Calculated properties

Calculations on TiAl₂BaO₆ (P4/mmm) with SevenNet-0 (machine-learned potential) yield a lowest zone-center optical phonon frequency (negative if imaginary) of -380.8 cm-1. With DFT (PBEsol), we obtain for BiGaPt₂Hf₂ (P-4m2) a lowest zone-center optical phonon frequency (negative if imaginary) of 90.55 cm-1. Calculations on Pd₃Ba₂ (R-3m) with MACE-MPA-0 (machine-learned potential) yield a lowest zone-center optical phonon frequency (negative if imaginary) of 45.80 cm-1. Calculations on LiAgGeN2 (P-4m2) with DFT-LDA yield a lowest zone-center optical phonon frequency (negative if imaginary) of 41.66 cm-1. With PET-OMAD-S (machine-learned potential), we obtain for PbRb₂Se₂ (Ibam) a lowest zone-center optical phonon frequency (negative if imaginary) of 19.48 cm-1. Calculations on CdAgF₃ (Pm-3m) with PET-OMat-S (machine-learned potential) yield a lowest zone-center optical phonon frequency (negative if imaginary) of -100.0 cm-1. Calculations on ZnCdMg₂O₄ (P3m1) (-1.2% biaxial strain in the (0001) plane) with r2SCAN meta-GGA yield a lowest zone-center optical phonon frequency (negative if imaginary) of 47.64 cm-1. Calculations on ZnLuPO (R-3m) with DFT (PBEsol) yield a lowest zone-center optical phonon frequency (negative if imaginary) of 80.33 cm-1.